Calculated properties

| crystal | space group | case | theory | lowest ω<sub>opt</sub>(Γ) (< 0 if imaginary) [cm-1] |
|---|---|---|---|---|
| LaPtGe3 | I4mm | +3% uniaxial strain along [001], other dimensions held | DFT (r2SCAN) | 71.63 |
| GeRuZr<sub>2</sub> | P2<sub>1</sub>/m | in the Zr<sub>2</sub>CoGe lattice | DFT-PBEsol | 92.66 |